Relaxed structures from a DFT study of B on Al's site at the As core of the 90° Shockley partial in AlAs (F-43m)

They can include metastable forms and reference structures, such as a clean host or a free molecule. Learned potentials proposed many of the starting structures, and made any amorphous part.

The defect in the dipole's cell (Al287As288B), relaxed in r2SCAN:
576
Lattice="19.6482 -19.728 0.0167 22.0094 19.728 -0.0284 0 0 16.0645" pbc="T T T"
Al 22.733 -16.025 0.011
As 22.632 -13.562 0.007
Al 18.008 -12.734 0.009
As 10.996 -10.29 0.031
As 17.979 -10.271 0.007
Al 20.303 -9.45 0.005
As 20.343 -6.987 0.006
As 27.239 -6.994 0.003
Al 22.663 -6.16 0.002
Al 29.549 -6.203 0.025
Al 8.611 -6.128 0.018
As 36.258 -3.763 0.017
As 8.515 -3.672 0.018
As 22.799 -3.695 -0.001
As 29.636 -3.73 0.022
Al 3.802 -2.86 0.014
Al 18.215 -2.87 0
Al 1.062 0.415 0.031
Al 7.925 0.401 0.04
As 35.477 2.828 0.011
As 21.199 2.877 -0.006
Al 23.527 3.717 -0.007
Al 16.688 3.756 -0.002
As 30.655 6.115 0.042
As 16.754 6.2 0.006
As 23.636 6.176 -0.001
Al 33.003 6.94 0.023
Al 19.05 7.004 -0.001
Al 25.966 6.992 0.005
As 12.155 9.422 -0.01
As 19.066 9.456 0.004
As 25.999 9.456 0.001
Al 14.456 10.218 0.03
Al 21.362 10.293 0
Al 28.327 10.281 0.012
As 28.297 12.746 -0.006
As 21.313 12.756 0.001
Al 16.708 13.507 0.008
Al 23.623 13.575 -0.009
As 23.496 16.035 -0.016
Al 18.876 16.837 -0.021
As 3.408 -0.415 0.08
Al 30.641 3.636 0.102
As 14.428 12.667 0.077
Al 13.978 0.612 0.25
Al 31.959 -2.979 0.252
As 32.598 -0.587 0.822
Al 11.651 0.603 1.359
As 12.26 -3.58 1.858
As 28.863 -0.475 1.936
Al 24.38 0.43 1.934
As 10.97 2.93 1.92
As 16.982 -16.835 2.004
Al 19.296 -16.013 2.015
As 19.172 -13.558 2.014
As 26.066 -13.525 1.99
Al 14.476 -12.782 2.024
Al 21.486 -12.736 2.014
As 14.475 -10.296 2.016
As 21.452 -10.278 2.011
As 28.339 -10.275 1.997
Al 16.811 -9.457 2.018
Al 30.654 -9.521 2.01
Al 9.833 -9.408 2.037
Al 23.759 -9.449 2.011
As 30.649 -7.084 2.018
As 16.856 -6.986 2.021
As 23.792 -6.991 2.009
As 9.843 -6.913 2.024
Al 19.195 -6.164 2.015
Al 26.101 -6.184 2.006
Al 12.194 -6.064 1.954
As 5.024 -3.669 2.026
As 19.335 -3.699 2.019
As 26.203 -3.721 1.999
Al 21.674 -2.86 2.004
Al 28.509 -2.932 2.014
Al 14.705 -2.819 1.986
As 34.96 -0.529 2.008
As 22.03 -0.409 1.986
Al 17.549 0.408 2.032
Al 39.235 0.442 1.985
As 4.226 2.87 1.998
As 17.77 2.87 2.007
As 24.697 2.881 1.991
Al 20.071 3.706 2.008
Al 27.062 3.685 2.002
Al 6.49 3.754 1.962
Al 13.235 3.792 1.97
As 34.164 6.016 2.027
As 13.296 6.229 2.005
As 20.179 6.166 2.009
As 27.142 6.154 2.009
Al 8.715 7.01 1.956
Al 15.603 6.986 2.015
Al 22.486 7.004 2.008
As 15.611 9.431 2.033
As 29.516 9.45 2.021
As 22.519 9.467 2.008
Al 17.906 10.251 2.013
Al 24.837 10.294 2.008
As 17.864 12.705 2.013
As 24.806 12.758 2.001
Al 20.143 13.569 2.012
Al 27.128 13.595 2.005
As 20.009 16.037 2.008
Al 22.303 16.86 1.991
As 21.924 19.311 2.01
Al 32.94 -6.301 2.127
Al 35.166 -3.007 2.072
Al 7.353 -2.793 2.06
As 15.274 -0.423 2.063
Al 4.632 0.423 2.055
Al 34.222 3.495 2.054
Al 29.487 6.965 2.051
As 7.013 -0.345 2.18
As 31.765 2.777 2.157
As 32.911 -3.862 2.278
Al 31.094 0.404 2.471
As 11.795 -0.39 3.676
Al 11.203 -2.762 3.928
As 37.864 -0.335 3.907
Al 27.715 0.416 3.895
Al 9.866 3.781 3.949
As 20.445 -16.847 4.021
Al 22.747 -16.022 4.026
As 15.657 -13.621 4.021
As 22.63 -13.567 4.021
Al 17.988 -12.767 4.021
Al 24.93 -12.743 4.014
As 10.996 -10.292 4.035
As 17.971 -10.299 4.02
As 24.886 -10.291 4.016
Al 20.295 -9.466 4.019
Al 27.19 -9.496 4.009
Al 13.318 -9.409 4.014
As 27.187 -7.055 4.015
As 20.342 -7.002 4.017
As 13.339 -6.918 3.994
Al 29.502 -6.339 4.025
Al 22.659 -6.166 4.014
Al 15.699 -6.127 4.026
Al 8.685 -6.01 4.034
As 29.492 -3.92 4.008
As 15.805 -3.659 4.036
As 22.791 -3.704 4.01
As 8.713 -3.493 4.038
Al 3.785 -2.871 4.024
Al 18.189 -2.854 4.023
Al 25.109 -2.878 4.004
Al 38.46 -2.816 4.004
As 3.426 -0.42 4.016
As 25.412 -0.421 3.975
Al 1.106 0.427 3.996
Al 14.093 0.389 4.038
Al 20.925 0.422 4.027
B 35.746 0.409 3.959
As 35.5 2.567 3.998
As 28.216 2.842 4.031
As 14.325 2.862 3.964
As 21.213 2.877 4.012
As 7.564 3.012 3.996
Al 37.775 3.632 3.982
Al 16.623 3.686 4.006
Al 23.54 3.713 4.004
As 16.722 6.146 4.021
As 9.856 6.227 3.959
As 23.65 6.178 4.011
Al 33 6.94 4.018
Al 12.154 7.011 4.008
Al 19.024 6.972 4.015
Al 25.979 7.005 4.014
As 12.147 9.449 4.017
As 19.052 9.43 4.018
As 26.022 9.477 4.012
Al 14.46 10.2 4.049
Al 21.351 10.275 4.015
Al 28.354 10.322 4.021
As 21.309 12.737 4.009
As 28.359 12.809 4.007
Al 16.723 13.462 4.039
Al 23.616 13.563 4.005
As 23.488 16.021 3.992
As 36.281 -3.821 4.059
As 18.584 -0.411 4.08
Al 30.623 3.631 4.146
As 30.65 6.111 4.081
As 14.443 12.636 4.094
Al 31.702 -3.045 4.266
Al 8.04 0.611 4.271
As 31.192 -0.629 4.789
Al 10.364 0.599 5.382
As 34.905 -0.392 5.718
As 28.888 -0.616 5.781
Al 39.23 0.427 5.914
As 10.979 2.933 5.936
As 21.951 19.32 5.949
As 16.962 -16.849 6.025
Al 19.284 -16.025 6.028
As 19.163 -13.568 6.031
As 26.064 -13.524 6.037
Al 14.512 -12.741 6.024
Al 21.478 -12.746 6.029
As 14.491 -10.268 6.016
As 21.443 -10.286 6.029
As 28.342 -10.274 6.018
Al 23.75 -9.46 6.021
Al 30.651 -9.498 6.044
Al 9.834 -9.412 6.04
Al 16.825 -9.448 6.025
As 16.869 -6.985 6.02
As 23.775 -7.005 6.025
As 9.842 -6.918 6.038
Al 19.204 -6.164 6.024
Al 26.086 -6.215 6.024
Al 12.191 -6.065 6.022
As 26.162 -3.761 6.022
As 5.002 -3.7 6.023
As 19.344 -3.705 6.02
As 12.25 -3.576 6.023
Al 28.47 -3.037 6.005
Al 21.682 -2.866 6.021
Al 35.139 -2.894 5.993
Al 7.318 -2.81 6.029
As 22.047 -0.418 6.027
Al 24.365 0.441 6.004
As 4.218 2.876 6.024
As 17.747 2.865 6.02
As 24.683 2.89 6.019
Al 34.308 3.614 6.007
Al 13.266 3.723 5.981
Al 20.061 3.695 6.016
Al 27.035 3.706 6.018
Al 6.491 3.754 6.03
As 34.213 6.099 6.003
As 13.29 6.176 6.002
As 20.172 6.158 6.023
As 27.134 6.17 6.028
Al 8.718 7.006 5.98
Al 15.592 6.968 6.031
Al 22.483 6.993 6.018
As 22.516 9.456 6.02
As 29.511 9.463 6.036
Al 17.908 10.23 6.032
Al 24.833 10.281 6.019
As 17.877 12.68 6.037
As 24.796 12.743 6.011
Al 20.147 13.571 6.007
Al 27.117 13.573 6.01
As 20.013 16.043 5.977
Al 22.309 16.865 5.991
As 30.65 -7.056 6.053
Al 32.952 -6.282 6.11
Al 14.665 -2.796 6.063
As 6.742 -0.411 6.103
Al 4.467 0.414 6.06
Al 17.381 0.417 6.072
Al 29.477 6.985 6.064
As 15.607 9.417 6.055
As 32.928 -3.833 6.191
As 14.995 -0.35 6.185
As 31.948 2.834 6.159
Al 32.652 0.469 6.406
As 10.217 -0.408 7.682
Al 35.969 0.403 7.823
Al 10.836 -2.788 7.936
Al 27.954 0.42 7.917
As 20.431 -16.854 8.039
Al 22.733 -16.025 8.043
As 15.68 -13.558 8.041
As 22.631 -13.563 8.038
Al 18.008 -12.734 8.042
Al 24.922 -12.702 8.03
As 10.996 -10.289 8.047
As 17.979 -10.271 8.039
As 24.898 -10.251 8.031
Al 20.303 -9.451 8.038
Al 27.21 -9.457 8.025
Al 13.327 -9.436 8.028
As 13.368 -6.961 8.007
As 20.343 -6.988 8.038
As 27.232 -7.001 8.034
Al 15.719 -6.152 8.031
Al 22.662 -6.16 8.035
Al 8.611 -6.128 8.049
As 36.263 -3.775 8.002
As 8.515 -3.672 8.05
As 15.854 -3.694 8.027
As 22.798 -3.696 8.032
As 29.613 -3.746 8.048
Al 3.804 -2.861 8.037
Al 18.215 -2.87 8.033
Al 25.121 -2.863 8.025
As 18.587 -0.427 8.026
As 25.57 -0.416 7.955
As 38.259 -0.435 7.973
Al 1.069 0.415 8.03
Al 20.906 0.424 8.014
As 35.478 2.826 8.038
As 7.628 2.877 8.011
As 21.199 2.877 8.028
As 28.25 2.86 8.003
As 14.405 3.012 8.015
Al 23.527 3.717 8.026
Al 37.799 3.71 8.015
Al 9.884 3.764 7.951
Al 16.688 3.756 8.031
As 9.854 6.209 7.982
As 16.754 6.199 8.041
As 23.636 6.176 8.032
Al 33.003 6.941 8.019
Al 12.16 6.981 8.011
Al 19.051 7.002 8.035
Al 25.966 6.992 8.037
As 12.155 9.423 8.022
As 19.067 9.454 8.043
As 25.999 9.456 8.033
Al 21.363 10.292 8.027
Al 28.327 10.28 8.044
As 28.297 12.745 8.027
As 21.315 12.755 8.018
Al 16.712 13.498 8.023
Al 23.624 13.574 8.019
As 23.499 16.033 8.001
Al 18.877 16.83 8.007
Al 29.541 -6.215 8.054
As 3.413 -0.415 8.093
Al 7.926 0.401 8.07
Al 30.644 3.629 8.125
As 30.657 6.11 8.067
Al 14.455 10.22 8.061
As 14.427 12.67 8.108
Al 31.929 -3.009 8.252
Al 13.977 0.612 8.282
As 32.515 -0.598 8.71
Al 11.65 0.603 9.391
As 34.804 -0.611 9.743
As 12.259 -3.58 9.89
As 16.976 -16.839 10.043
Al 19.291 -16.013 10.048
As 19.175 -13.556 10.047
As 26.065 -13.526 10.022
Al 21.488 -12.736 10.045
As 14.478 -10.279 10.046
As 21.454 -10.277 10.043
As 28.338 -10.277 10.029
Al 30.652 -9.524 10.042
Al 16.815 -9.448 10.049
Al 23.761 -9.449 10.043
As 30.643 -7.087 10.049
As 23.793 -6.99 10.041
Al 19.197 -6.16 10.047
Al 26.102 -6.185 10.039
Al 12.194 -6.064 9.984
As 26.205 -3.721 10.033
Al 35.151 -3.043 10.04
Al 21.677 -2.859 10.037
Al 28.513 -2.934 10.049
Al 14.704 -2.819 10.018
As 28.874 -0.475 9.975
As 22.031 -0.408 10.019
Al 24.381 0.431 9.968
Al 39.315 0.439 9.997
As 4.225 2.869 10.03
As 10.97 2.931 9.952
As 17.77 2.87 10.04
As 24.7 2.882 10.024
Al 20.072 3.707 10.041
Al 27.066 3.685 10.033
Al 6.489 3.753 9.995
Al 13.235 3.793 10.002
As 34.154 6.077 10.034
As 13.295 6.231 10.037
As 20.179 6.167 10.044
As 27.145 6.154 10.04
Al 8.714 7.009 9.989
Al 15.603 6.989 10.047
Al 22.487 7.005 10.04
As 22.519 9.469 10.038
Al 17.903 10.261 10.047
Al 24.837 10.294 10.04
As 17.859 12.718 10.045
As 24.805 12.759 10.031
Al 20.151 13.551 10.033
Al 27.128 13.596 10.036
As 20.031 16.009 10.017
Al 22.318 16.852 10.013
As 21.98 19.306 10.015
Al 14.482 -12.76 10.051
Al 9.834 -9.411 10.061
As 16.859 -6.979 10.053
As 9.844 -6.915 10.053
As 5.022 -3.668 10.056
As 19.337 -3.696 10.051
Al 7.352 -2.794 10.091
As 15.273 -0.423 10.096
Al 4.63 0.421 10.08
Al 17.549 0.408 10.065
Al 34.202 3.583 10.05
Al 29.493 6.96 10.081
As 15.609 9.435 10.065
As 29.517 9.446 10.053
Al 32.931 -6.297 10.156
As 7.012 -0.346 10.209
As 31.774 2.781 10.183
As 32.889 -3.856 10.296
Al 31.114 0.405 10.481
As 11.792 -0.39 11.708
As 38.116 -0.423 11.946
Al 27.719 0.417 11.927
Al 35.745 0.414 11.929
Al 24.93 -12.743 12.047
As 24.887 -10.291 12.048
Al 27.19 -9.495 12.041
Al 13.319 -9.402 12.047
As 27.188 -7.054 12.048
As 20.348 -6.993 12.05
As 13.339 -6.912 12.026
Al 22.664 -6.161 12.047
As 29.499 -3.916 12.043
As 22.796 -3.701 12.043
Al 25.115 -2.877 12.039
Al 11.201 -2.763 11.96
As 3.437 -0.421 12.048
As 25.416 -0.42 12.007
Al 1.12 0.425 12.028
As 14.325 2.863 11.996
As 21.214 2.877 12.044
As 35.452 2.855 12.04
As 7.563 3.011 12.029
Al 16.623 3.687 12.039
Al 23.541 3.716 12.036
Al 37.794 3.703 12.017
Al 9.866 3.781 11.981
As 9.857 6.228 11.992
As 23.651 6.181 12.043
Al 12.155 7.014 12.04
Al 19.022 6.978 12.048
Al 25.981 7.006 12.046
As 26.023 9.479 12.044
Al 21.351 10.273 12.047
As 21.308 12.733 12.042
As 28.358 12.809 12.04
Al 23.615 13.561 12.038
As 23.489 16.019 12.025
Al 18.876 16.851 12.017
As 20.441 -16.85 12.054
Al 22.745 -16.024 12.058
As 15.679 -13.565 12.053
As 22.631 -13.568 12.053
Al 18.008 -12.739 12.053
As 10.995 -10.281 12.067
As 17.982 -10.277 12.052
Al 20.305 -9.455 12.051
Al 29.503 -6.338 12.058
Al 15.7 -6.123 12.059
Al 8.686 -6.014 12.067
As 36.277 -3.764 12.079
As 15.805 -3.657 12.068
As 8.71 -3.495 12.071
Al 3.786 -2.872 12.056
Al 18.189 -2.852 12.055
As 18.584 -0.41 12.112
Al 14.091 0.389 12.07
Al 20.925 0.423 12.059
As 28.219 2.842 12.064
As 16.721 6.148 12.052
As 30.653 6.105 12.114
Al 32.995 6.957 12.051
As 19.048 9.439 12.052
As 12.148 9.453 12.05
Al 14.461 10.213 12.08
Al 28.356 10.322 12.053
As 14.443 12.651 12.124
Al 16.717 13.506 12.066
Al 30.628 3.621 12.184
Al 31.708 -3.037 12.309
Al 8.034 0.609 12.305
As 31.219 -0.615 12.844
Al 10.36 0.597 13.415
As 28.896 -0.613 13.808
Al 28.482 -3.033 14.043
As 34.833 -0.47 14.003
Al 24.365 0.442 14.034
Al 39.302 0.429 13.959
As 10.978 2.932 13.968
Al 13.266 3.723 14.013
Al 20.061 3.696 14.047
As 13.29 6.177 14.034
Al 8.716 7.004 14.012
As 24.794 12.744 14.046
Al 20.152 13.557 14.049
Al 27.116 13.574 14.043
As 20.029 16.019 14.032
Al 22.318 16.859 14.032
As 21.999 19.318 14.004
As 16.957 -16.848 14.053
Al 19.279 -16.023 14.061
As 19.167 -13.564 14.064
As 26.063 -13.526 14.07
Al 14.515 -12.722 14.062
Al 21.482 -12.744 14.063
As 14.493 -10.253 14.051
As 21.446 -10.284 14.062
As 28.339 -10.276 14.051
Al 23.754 -9.458 14.054
Al 30.648 -9.503 14.077
Al 9.835 -9.415 14.081
Al 16.828 -9.44 14.059
As 30.643 -7.062 14.087
As 16.871 -6.978 14.053
As 23.78 -7.002 14.058
As 9.843 -6.919 14.074
Al 32.942 -6.292 14.147
Al 19.206 -6.16 14.057
Al 26.09 -6.211 14.059
Al 12.191 -6.065 14.056
As 26.171 -3.758 14.056
As 4.998 -3.699 14.059
As 19.345 -3.702 14.052
As 12.249 -3.576 14.055
Al 21.683 -2.864 14.053
Al 35.125 -2.935 14.075
Al 7.316 -2.81 14.064
Al 14.665 -2.796 14.095
As 6.736 -0.411 14.141
As 22.047 -0.416 14.058
Al 4.46 0.411 14.102
Al 17.381 0.417 14.104
As 4.215 2.874 14.057
As 17.747 2.866 14.051
As 24.684 2.891 14.051
Al 27.037 3.708 14.051
Al 34.274 3.69 14.084
Al 6.489 3.752 14.062
As 20.173 6.159 14.053
As 27.136 6.171 14.061
As 34.201 6.154 14.06
Al 15.592 6.972 14.062
Al 22.484 6.995 14.051
Al 29.48 6.984 14.098
As 15.606 9.421 14.084
As 22.515 9.459 14.055
As 29.512 9.463 14.069
Al 17.902 10.248 14.063
Al 24.833 10.282 14.052
As 17.866 12.704 14.069
As 32.91 -3.849 14.24
As 14.995 -0.35 14.217
As 31.946 2.826 14.213
Al 32.618 0.452 14.569
As 10.216 -0.408 15.715
Al 27.952 0.423 15.944
As 13.368 -6.961 16.043
Al 10.836 -2.788 15.969
As 25.568 -0.415 15.984
As 38.27 -0.431 15.991
Al 20.906 0.424 16.045
Al 35.974 0.402 15.999
As 7.628 2.877 16.043
As 28.248 2.863 16.038
As 14.404 3.012 16.047
Al 37.799 3.711 16.046
Al 9.884 3.764 15.983
As 9.854 6.209 16.015
Al 12.16 6.981 16.043
As 20.431 -16.854 16.072
As 15.68 -13.557 16.073
Al 24.923 -12.7 16.064
As 24.9 -10.249 16.065
Al 27.212 -9.453 16.058
Al 13.326 -9.436 16.068
Al 15.719 -6.152 16.065
As 15.854 -3.694 16.06
Al 25.121 -2.862 16.055
As 18.587 -0.427 16.058
